Calculated properties

| Formula | Space group | Method | Electron density of states mass [m_e] | Effective density of conduction states at 300 K [per cm³] | Distance to the next conduction band [eV] | Hole mass [m_e] | Hole density of states mass [m_e] | Effective density of valence states at 300 K [per cm³] |
|---|---|---|---|---|---|---|---|---|
| C15H16N2O4 | P-1 | r2SCAN+rVV10 | 4.2 | 2.2e+20 | 0.03 | 6.0 | 6.3 | 4e+20 |
| Pd3K8H8 | C2/m | r2SCAN | 0.88 | 2.1e+19 | 0.16 | 4.4 | 9.0 | 6.8e+20 |